When Se substituting for As (next to 1 Al and 3 Ga) in Ga2AlAs3 (Cm) (under -1% of biaxial strain in the (001) plane, 1 in 15) is calculated with PET-OMat-S+D3(BJ) (machine-learned potential), the substitutional energy is -0.18 eV.